Calculated properties

a-InGaZnO₄ at a low density of 5.53 g/cm³, O atom (neighbours Ga at 1.86 Å (which has 4 O), Zn at 2.01 Å (3 O), Zn at 2.04 Å (4 O), In at 2.56 Å (6 O); 2.45 Å from the defect) at an O vacancy (charge +2; the missing O was bonded to 2 Ga and 2 Zn; nearest metals Zn at 2.1 Å, Ga at 2.3 Å, Ga at 2.4 Å, Zn at 2.4 Å and Ga at 2.9 Å) by r2SCAN ΔSCF (remark: not checked against measurements; a learned potential made the glass; without the cell's charged background, about 0.2 eV higher per unit of positive charge) → O 1s binding energy relative to the average for oxygen in the defect-free film 0.03 eV